Simulation summary

formula, case, functional, remark, result
a Si dangling bond (backed by three Si) near the interface of HfSiO4 on Si(001), "0.6 Å into the Si from interface 2, the lower (001) face of Si against HfSiO4", HISS, one site in one model; the same calculation in HSE06 failed its lab check, "E_t − E_v (+1/0), Si 0.20 eV; E_t − E_v (0/-1), Si 1.21 eV"
regular Si-Si bond with added 2 H near the interface of nitrided SiO2 on Si(001), "1.2 Å deep in Si, measured from interface 1", HISS, one site in one model; one charge is only metastable; the same calculation in HSE06 missed its lab check, "E_t − E_v (+2/0), Si -0.18 eV; E_t − E_v (+1/0), Si -1.08 eV"
"dangling bond on an N atom bonded to two Si, near the Si3N4–Si(001) interface", 0.6 Å into the a-Si3N4 from interface 2, DFT-HSE06, one site in one model; one charge is only metastable; the glass itself may hold the carrier; this method missed its lab check, "E_t − E_v (+1/-1), Si -0.30 eV"